First-principles data

- clean Ru(0001), reaction [C4H9S]* + Hf(NO3)4 → NO3* + [C4H9S]Hf(NO3)3 at a full inhibitor layer of butanethiol (bound by BuSH → C4H9S* + ½ H2; 5.7 per nm²), 1.57 nm² supercell: optB88-vdW//r²SCAN+rVV10 (remark: not checked against measurements; from a constrained structure, not a true saddle) transition-state energy (relative to the separated reactants) 3.10 eV
- bare Mo(110), reaction [C4H9S]* + Mo(MeCp)(CO)2(NO) → [C4H9S]Mo(MeCp)(CO)(NO)* + CO (Mo(MeCp)(CO)2(NO) = dicarbonyl(methylcyclopentadienyl)(nitrosyl)molybdenum) at a full inhibitor layer of butanethiol (bound by BuSH → C4H9S* + ½ H2; 5.9 per nm²), less one molecule per cell,, 1.54 nm² cell: r²SCAN+rVV10 (remark: not checked against measurements; from a constrained structure, not a true saddle; the top may be a constrained point on the way into the layer) transition-state energy (relative to the separated reactants) 1.47 eV
- amorphous Si2N2O with 1.7 NH2, 3.4 OH and 3.4 NH per nm², reaction O-H* + GeCl4 → O-GeCl3* + HCl, 1.18 nm² cell: ωB97M-V//r²SCAN+rVV10 (remark: r2SCAN+rVV10 missed its lab check on barriers; its edge-sharing tetrahedra may be unusually reactive; one patch of a glass that a learned potential made; the slab has a lower form) transition-state energy (relative to the separated reactants) 0.18 eV
- OH-terminated amorphous SiO2 (4.1 OH nm⁻²), reaction O-H* + Mo(PhEt)2 → O-Mo(PhEt)(PhEt·H)* (Mo(PhEt)2 = bis(ethylbenzene)molybdenum) at a full inhibitor layer of acetic acid (bound by AcOH + OH* → C2H3O2* + H2O; 3.4 per nm²), less one molecule per cell,, 1.45 nm² supercell: optB88-vdW//r²SCAN+rVV10 (remark: not checked against measurements; an unconfirmed saddle; one patch of a glass that a learned potential made; the slab has a lower form) transition-state energy (relative to the separated reactants) 0.90 eV, shift of the transition-state energy by the inhibitor (inhibited less uninhibited surface, each at its best site) 1.40 eV
- hydroxylated anatase TiO2(001) with 4.7 terminal OH/nm², reaction O-H* + SiCl4 → O-SiCl3* + HCl (first ligand exchange), 1.28 nm² surface cell: rev-vdW-DF2//r²SCAN+rVV10 (remark: r2SCAN+rVV10 missed its lab check on barriers; a lower path may exist; the saddle covers only part of the step) transition-state energy (relative to the separated reactants) 0.34 eV, reverse barrier (from the adsorbed products) 1.01 eV
- amorphous HfO2 with 6.7 OH per nm², reaction [C4H9O3P]H* + Hf(NMe2)4 → [C4H9O3P]Hf(NMe2)3* + HNMe2 (Hf(NMe2)4 = tetrakis(dimethylamido)hafnium) at a full inhibitor layer of butylphosphonic acid (bound by BuPO3H2 + OH* → PC4H10O3* + H2O; 3.3 per nm²), less one molecule per cell,, 1.19 nm² cell: r²SCAN+rVV10 (remark: not checked against measurements; from a constrained structure, not a true saddle; one patch of a glass that a learned potential made; the top may be a constrained point on the way into the layer; the true top may be higher) transition-state energy (relative to the separated reactants) -0.53 eV, activation barrier (from the adsorbed state) 0.49 eV
- clean Pt(111), reaction MoO2Br2 → MoO2Br* + Br*, 1.07 nm² supercell: r²SCAN+rVV10 (remark: this method missed its lab check on barriers; its electronic state is in doubt) transition-state energy (relative to the separated reactants) -1.20 eV
- clean W(110), reaction HfCp2Me2 → Hf(C5H5)2Me* + Me* (HfCp2Me2 = bis(cyclopentadienyl)dimethylhafnium) at a full inhibitor layer of aniline (bound by aniline → C6H6N* + ½ H2; 2.0 per nm²), 1.48 nm² supercell: r²SCAN+rVV10 (remark: not checked against measurements; from a constrained structure, not a true saddle) transition-state energy (relative to the separated reactants) 0.61 eV, activation barrier (from the adsorbed state) 1.61 eV, shift of the transition-state energy by the inhibitor (inhibited less uninhibited surface, each at its best site) 3.01 eV
- clean Cu(111), reaction RuCp2 → C10H9Ru* + H* (by C-H scission; RuCp2 = bis(cyclopentadienyl)ruthenium) at a full inhibitor layer of pyridine (bound by pyridine → C5H4N* + ½ H2; 4.7 per nm²), 1.48 nm² supercell: r²SCAN+rVV10 (remark: not checked against measurements; from a constrained structure, not a true saddle; the inhibitors move aside, over an unknown barrier) transition-state energy (relative to the separated reactants) 4.08 eV, activation barrier (from the adsorbed state) 4.68 eV, shift of the transition-state energy by the inhibitor (inhibited less uninhibited surface, each at its best site) 3.85 eV
- wurtzite-structure (B4) CoO(0001) with 5.7 bridging OH per nm², standing in for the native oxide of cobalt, reaction Ru(EtCp)2 → C14H17Ru* + H* (by C-H scission; Ru(EtCp)2 = bis(ethylcyclopentadienyl)ruthenium) at a full inhibitor layer of acetic acid (bound by AcOH + OH* → C2H3O2* + H2O; 5.7 per nm²), 1.40 nm² supercell: optB88-vdW//r²SCAN+rVV10 (remark: not checked against measurements; a higher saddle may lie on the way; this method nearly closes the oxide's gap) transition-state energy (relative to the separated reactants) 1.83 eV, activation barrier (from the adsorbed state) 2.66 eV, shift of the transition-state energy by the inhibitor (inhibited less uninhibited surface, each at its best site) 1.86 eV
- fluorine-doped silicate glass (SiOF) with 7 at% F (Si36F8O68 supercell), reaction Si-F + H2O → Si-OH + HF of one molecule with one Si-F bond, one 1.58 Å bond sampled as typical, leaving F initially bonded to 1 Si, attacked Si lying 1.58 Å from its F neighbour and 1.60, 1.61 and 1.61 Å from its three O neighbours: PBE0-D3(BJ) on r²SCAN+rVV10 geometries (remark: barely checked against measurements; the glass is a bond-switching model; probably about 0.2 eV too low, to judge by coupled cluster on molecules) transition-state energy (relative to the free gas and the empty glass) 1.01 eV, activation barrier (from the molecule's lowest state beside the bond) 0.94 eV
- a-Si3N4 with 4.3 NH2/nm² and 4.3 NH/nm², reaction N-[C4H8O]* + HfCp(NMe2)3 → N-Hf(C5H5)(NMe2)2* + [C4H8O]NMe2* (HfCp(NMe2)3 = (cyclopentadienyl)tris(dimethylamido)hafnium) at a full inhibitor layer of butanal (bound by butanal → C4H8O*; 0.9 per nm²), 1.16 nm² supercell: optB88-vdW//r²SCAN+rVV10 (remark: not checked against measurements; a structure isn't fully relaxed; from a constrained structure, not a true saddle; its edge-sharing tetrahedra may be unusually reactive; one patch of a glass that a learned potential made; the slab has a lower form) transition-state energy (relative to the separated reactants) 4.09 eV, activation barrier (from the adsorbed state) 5.48 eV
- low-k organosilicate glass (SiCOH) with a 1:3 CH3:Si ratio (Si30C10O55H30 supercell), reaction Si-CH3 + HCl → Si-Cl + CH4 of one molecule with one Si-CH3 bond, averaged over 3 representative bonds: PBE0-D3(BJ) on r²SCAN+rVV10 geometries (remark: barely checked against measurements; the glass is a bond-switching model; probably about 0.2 eV too low, to judge by coupled cluster on molecules) transition-state energy (relative to the free gas and the empty glass) 1.82 eV, activation barrier (from the molecule's lowest state beside the bond) 2.06 eV
- monoclinic ZrO2(-111), hydroxylated (4.5 bridging OH per nm²), reaction [C4H9S]* + Ru(tmm)(CO)3 → [C4H9S]Ru(tmm)(CO)2* + CO (Ru(tmm)(CO)3 = tricarbonyl(trimethylenemethane)ruthenium) at a full inhibitor layer of butanethiol (bound by BuSH + OH* → C4H9S* + H2O; 3.0 per nm²), 1.33 nm² supercell: optB88-vdW//r²SCAN+rVV10 (remark: not checked against measurements; an unconfirmed saddle) transition-state energy (relative to the separated reactants) 0.73 eV, activation barrier (from the adsorbed state) 1.68 eV
- amorphous hydrogenated silicon carbide (a-SiC:H) containing 42 at.% hydrogen (Si40C44H60 model), reaction Si-H + H2O → Si-OH + H2 of one molecule with one Si-H bond, lowest of all such bonds tested: r²SCAN on r²SCAN+rVV10 geometries (remark: barely checked against measurements; the glass is a bond-switching model; probably about 0.2 eV too low, to judge by coupled cluster on molecules) transition-state energy (relative to the free gas and the empty glass) 1.37 eV
- hydroxylated wurtzite ZnO(0001) (5.6 bridging OH/nm²), reaction aniline → NHPh* + H* (by N-H scission), 1.08 nm² supercell: HSE06-D3(BJ)//r²SCAN+rVV10 (remark: r2SCAN+rVV10 missed its lab check on barriers; the polar slab has an unscreened field) transition-state energy (relative to the separated reactants) -1.33 eV
- OH-terminated amorphous Ta2O5 (4.7 OH nm⁻²), reaction [C2H3O2]* + MoCl5 → Cl* + [C2H3O2]MoCl4* at a full inhibitor layer of acetic acid (bound by AcOH + OH* → C2H3O2* + H2O; 3.9 per nm²), 1.27 nm² supercell: r²SCAN+rVV10 (remark: not checked against measurements; from a constrained structure, not a true saddle; one patch of a glass that a learned potential made; the slab has a lower form) transition-state energy (relative to the separated reactants) -0.88 eV, activation barrier (from the adsorbed state) 0.59 eV
- Na2Si2O5 glass, reaction Si-O + H2O → Si-OH + H-O of one molecule with one Si-O bond, single site picked for low TS energy, d(Si–O) = 1.57 Å, attacked Si coordination 4 O, leaving O coordination 1 Si + 3 Na, angles to the bond at that O = 119°, 119°, 120°: rev-vdW-DF2 on r²SCAN+rVV10 geometries (remark: barely checked against measurements; a learned potential made the glass; other bonds change too; probably about 0.2 eV too low, to judge by coupled cluster on molecules; the search is unsure in glasses with a metal; the attacked bond doesn't fully break) transition-state energy (relative to the free gas and the empty glass) 0.16 eV
- hydrogenated amorphous silicon carbonitride (SiCN:H) with 39% H (modelled as Si36N22C28H54), reaction Si-N + H2O → Si-OH + H-N of one molecule with one Si-N bond, mean over 3 typical bonds: r²SCAN+rVV10 (remark: barely checked against measurements; the glass is a bond-switching model; probably about 0.2 eV too low, to judge by coupled cluster on molecules; at some sites the attacked bond doesn't fully break) transition-state energy (relative to the free gas and the empty glass) 1.57 eV, activation barrier (from the molecule's lowest state beside the bond) 1.96 eV
- low-k organosilicate glass (SiCOH) with a 2:3 CH3:Si ratio (Si27C18O45H54 supercell), reaction Si-CH3 + H2O → Si-OH + CH4 of one molecule with one Si-CH3 bond, attack on Si bonded to 3 O and 1 C, cleaving one 1.83 Å bond to C that carries 3 H and 1 Si, at 111°, 111° and 111° to that bond, site chosen for low TS energy: PBE0-D3(BJ) on r²SCAN+rVV10 geometries (remark: barely checked against measurements; the glass is a bond-switching model; probably about 0.2 eV too low, to judge by coupled cluster on molecules) transition-state energy (relative to the free gas and the empty glass) 1.69 eV, activation barrier (from the molecule's lowest state beside the bond) 2.00 eV
- OH-terminated amorphous Al2O3 (7.2 OH nm⁻²), reaction O-H* + Si3H8 → O-SiH(SiH3)2* + H2, 1.11 nm² supercell: rev-vdW-DF2//r²SCAN+rVV10 (remark: r2SCAN+rVV10 missed its lab check on barriers; a higher saddle may lie on the way; one patch of a glass that a learned potential made; other bonds change too; the slab has a lower form) transition-state energy (relative to the separated reactants) 0.24 eV
- amorphous SiBCN with 8% H (modelled as Si28B24N54C8H10), reaction B-N + HF → B-F + H-N of one molecule with one B-N bond, at one 1.51 Å bond picked as typical, with the attacked B bonded to 2 N and 1 C, and the leaving N to 1 B and 2 Si at angles of 124° and 140° to the bond: r²SCAN+rVV10 (remark: barely checked against measurements; the glass is a bond-switching model; this glass's gap and easiest reactions may be those of defects; probably about 0.2 eV too low, to judge by coupled cluster on molecules; the attacked bond doesn't fully break) transition-state energy (relative to the free gas and the empty glass) 0.68 eV, activation barrier (from the molecule's lowest state beside the bond) 0.45 eV
- TiN (100), bare, reaction RuCp2 → C10H9Ru* + H* (by C-H scission, on the surface's metal atoms; RuCp2 = bis(cyclopentadienyl)ruthenium) at a full inhibitor layer of butanethiol (bound by BuSH → C4H9S* + ½ H2; 5.6 per nm²), 1.78 nm² supercell: optB88-vdW//r²SCAN+rVV10 (remark: not checked against measurements; from a constrained structure, not a true saddle; the inhibitors move aside, over an unknown barrier; the reference layer relaxed to a lower form) transition-state energy (relative to the separated reactants) 5.42 eV, activation barrier (from the adsorbed state) 5.99 eV, shift of the transition-state energy by the inhibitor (inhibited less uninhibited surface, each at its best site) 4.74 eV
- BPSG with an atomic ratio B:P:Si = 3:2:14 (modeled as Si28B6P4O75), reaction B-O + H2O → B-OH + H-O of one molecule with one B-O bond, single site picked for low TS energy, d(B–O) = 1.36 Å, attacked B coordination 3 O, leaving O coordination 1 B + 1 Si, ∠B–O–Si = 160°: PBE0-D3(BJ) on r²SCAN+rVV10 geometries (remark: barely checked against measurements; the glass is a bond-switching model; probably about 0.2 eV too low, to judge by coupled cluster on molecules) transition-state energy (relative to the free gas and the empty glass) 0.34 eV, activation barrier (from the molecule's lowest state beside the bond) 0.86 eV
- W native oxide, modeled as a-WO3 with 4.1 OH/nm², reaction MoCl5 → MoCl4* + Cl* at a full inhibitor layer of butanethiol (bound by BuSH + OH* → C4H9S* + H2O; 4.1 per nm²), 1.46 nm² supercell: optB88-vdW//r²SCAN+rVV10 (remark: not checked against measurements; from a constrained structure, not a true saddle; one patch of a glass that a learned potential made) transition-state energy (relative to the separated reactants) -0.92 eV, shift of the transition-state energy by the inhibitor (inhibited less uninhibited surface, each at its best site) -0.11 eV
- a-Si:H with 10 at.% H (H12Si108 model), reaction Si-H + HF → Si-F + H2 of one molecule with one Si-H bond, cleaving one typical 1.5 Å bond, attacked Si center with r_Si–H = 1.50 Å and r_Si–Si = 2.35/2.36/2.36 Å, leaving H coordinated by 1 Si: rev-vdW-DF2 on r²SCAN+rVV10 geometries (remark: barely checked against measurements; a learned potential made the glass; some cells of the glass have a lower form; probably about 0.2 eV too low, to judge by coupled cluster on molecules) transition-state energy (relative to the free gas and the empty glass) 1.28 eV
- bare TiSi2 (C54) (001), reaction Ru(tmm)(CO)3 → Ru(tmm)(CO)2* + CO* (Ru(tmm)(CO)3 = tricarbonyl(trimethylenemethane)ruthenium) at a full inhibitor layer of aniline (bound by aniline → C6H6N* + H*; 4.5 per nm²), 1.57 nm² supercell: rev-vdW-DF2//r²SCAN+rVV10 (remark: not checked against measurements; from a constrained structure, not a true saddle; the inhibitors move aside, over an unknown barrier; the slab has a lower form) transition-state energy (relative to the separated reactants) 4.24 eV, activation barrier (from the adsorbed state) 4.58 eV, shift of the transition-state energy by the inhibitor (inhibited less uninhibited surface, each at its best site) 6.50 eV
- As2Se3 glass, reaction As-Se + H2O → As-OH + H-Se of one molecule with one As-Se bond, scission of a representative 2.43 Å bond, with 3 Se around the attacked arsenic and 2 As subtending 98° at the leaving selenium: rev-vdW-DF2 on r²SCAN+rVV10 geometries (remark: barely checked against measurements; a learned potential made the glass; probably about 0.2 eV too low, to judge by coupled cluster on molecules) transition-state energy (relative to the free gas and the empty glass) 1.23 eV, activation barrier (from the molecule's lowest state beside the bond) 1.51 eV
- Cu2O(100) with 5.6 bridging OH per nm² (a model of copper's native oxide), reaction [C5H7O2]* + MoCl5 → Cl* + [C5H7O2]MoCl4* at a full inhibitor layer of acetylacetone (enol) (bound by Hacac + OH* → C5H7O2* + H2O; 2.8 per nm²), less one molecule per cell,, 1.43 nm² cell: optB88-vdW//r²SCAN+rVV10 (remark: not checked against measurements; its electronic state is in doubt) transition-state energy (relative to the separated reactants) -0.75 eV, activation barrier (from the adsorbed state) 1.42 eV
- Al3O3N glass, reaction Al-O + H2O → Al-OH + H-O of one molecule with one Al-O bond, for a single 1.74 Å bond selected for its low transition-state energy, attacked Al coordinated by 3 O and 1 N, leaving O by 3 Al at 117° and 126° to that bond: PBE0-D3(BJ) on r²SCAN+rVV10 geometries (remark: barely checked against measurements; a learned potential made the glass; other bonds change too; probably about 0.2 eV too low, to judge by coupled cluster on molecules; the search is unsure in glasses with a metal; the attacked bond doesn't fully break) transition-state energy (relative to the free gas and the empty glass) 0.28 eV